First-principles data

crystal; symmetry; case; method; remark; result
VFeSb; P6_3/mmc; -3% uniaxial strain along [1-100]; WC; -; electronic density of states near the Fermi level (within about 0.2 eV) 1.396 states/eV per atom
CuAgB2S4; I-4; -; DFT (LDA); -; average electron effective mass 0.61 m0
CoRhPt4Al6; I4/mmm; -; PET-OMat-S (machine-learned potential); -; frequency of the lowest Γ-point optical mode (negative values denote imaginary frequencies) 47.47 cm⁻¹
Ag2BiAsO6; C2; +2.4% uniaxial strain along [100], other dimensions held; DFT-PBEsol; -; "energy difference ΔE with respect to the unstrained lattice 4.930 meV atom⁻¹; applied uniaxial stress (σ > 0 for tension) 4.738 GPa"
Sr2CuN2; I4/mmm; -; DFT-HSE06; -; calculated band gap 0.00 eV
Cs2Ni4Se3S; Amm2; -; GAM; -; enthalpy of formation -0.32 eV atom⁻¹
HfTiGaC; P-3m1; -; DFT-r2SCAN; -; "ab-plane electron-phonon resistivity at 300 K 13.13 μΩ-cm; c-axis ρ_e-ph at 300 K 83.52 μΩ-cm; electron-phonon mass enhancement parameter λ 0.233; mean free path of electrons at 300 K 9.793 nm"
GdPt5Al2; I4/mmm; -; DFT-PBEsol; -; enthalpy of formation -1.05 eV atom⁻¹
CoBi2O6; P-31m; -; DFT-HSE06; without LO-TO splitting; highest phonon wavenumber at q = 0 (without LO–TO splitting) 588 cm⁻¹
lithium iodide; P-3m1; -; r2SCAN+D3(BJ); -; frequency of the lowest Γ-point optical mode (negative values denote imaginary frequencies) 47.57 cm⁻¹
Ta5V; P4/mmm; -3% uniaxial strain along [110]; DFT-PBEsol; -; "electronic density of states near the Fermi level (within about 0.2 eV) 1.426 states/eV per atom; energy difference ΔE with respect to the unstrained lattice 8.837 meV atom⁻¹; applied uniaxial stress (σ > 0 for tension) -5.085 GPa"
LuIn3GaN5; R3m; -; AM05; -; reciprocal of the direction-averaged inverse hole effective mass 0.490 m0
WC-type molybdenum mononitride; -; +1.2% shear strain between [11-20] and [0001]; PET-OMat-S (machine-learned potential); -; frequency of the lowest Γ-point optical mode (negative values denote imaginary frequencies) 366.0 cm⁻¹
MgCdZn5Se7; R3m; -; MACE-MPA-0 (machine-learned potential); -; frequency of the lowest Γ-point optical mode (negative values denote imaginary frequencies) 22.97 cm⁻¹
Ta2RhAu; P4/mmm; -; rev-vdW-DF2; -; electronic density of states near the Fermi level (within about 0.4 eV) 0.634 states/eV per atom
Al2NP; R3m; -1.5% biaxial strain in the (0001) plane; HSEsol; -; "energy difference ΔE with respect to the unstrained lattice 5.785 meV atom⁻¹; average of the two in-plane principal stresses (tension taken as positive) -4.072 GPa"